Calculated properties

At the HSE06 ΔSCF on r²SCAN+rVV10 geometries level, a surface Hf atom (bonded to 6 O, and to O of the adsorbate; 1.1 Å below the adsorbate-free surface's top heavy atom) beside intact adsorbed MeOH on hydroxylated (001) face of monoclinic-phase HfO2 bearing 7.6 bridging OH groups per square nanometer (coverage 0.95 per nm²) (remark: its lab check passed, but had no case like this; its calibration, in a metal, may not carry over; less sure for a transition metal in a compound) shows a Hf 4f7/2 core ionization energy (relative to the vacuum level of the surface with no adsorbate, calibrated using one experimental peak) of 21.45 eV.